First-principles data

With the study of a defect in HSE06 (with r²SCAN+rVV10's lattice and size correction), we obtain for a Hf-on-Al substitution in InAl2As3 [Cc] a Hf donor level below the conduction band minimum (HSE06) of 0.38 eV and a HSE06 energy separation between the deepest defect level and the nearest band edge of 0.38 eV.